ωB97M-V//r2SCAN+rVV10 predicts that the reaction Al(THF)2* + 3 F* → AlF3(THF)2(g) at the added Al atom (originally bonded to 5 F) on alpha-AlF$_3$ (01$\bar{1}$2) slab with one surplus AlF$_3$ formula unit on the surface (1.92 nm² cell) (remark: not checked against measurements; a state may be metastable) has an energy change on desorption of the etch product of 3.59 eV. transition-state theory with Eckart tunneling on ωB97M-V//ωB97X-D3(BJ) predicts that the homogeneous gas reaction in which Al(CH$_3$)$_2$Cl and TiCl$_4$ swap ligands to yield Al(CH$_3$)Cl$_2$ and Ti(CH$_3$)Cl$_3$ (remark: not checked against measurements; part of the path wasn't followed, so the barrier may be higher; overstated, as the saddle lies below the reactants) has a log10 of the ratio of reaction rate to collision rate at 100 °C in the high-pressure limit of -4.6, a log10 of the ratio of reaction rate to collision rate at 200 °C in the high-pressure limit of -4.7, a log10 of the ratio of reaction rate to collision rate at 300 °C in the high-pressure limit of -4.8 and a log10 of the ratio of reaction rate to collision rate at 400 °C in the high-pressure limit of -4.9.